A neutral Ir-on-Sc antisite (next to 4 Al, 4 Ir and 6 Sc) in Sc4IrAl3 [Pmmm] (32-atom cell) was studied in HSE06 hybrid DFT, where its DOS near EF (about ±0.4 eV) equals 0.312 states/eV per atom.
The point defect C_N in tetragonal Nb8N [P42/mnm] (1 in every 4 substituted) was studied in DFT (PBEsol), where its DOS near EF (about ±0.4 eV) equals 0.913 states/eV per atom.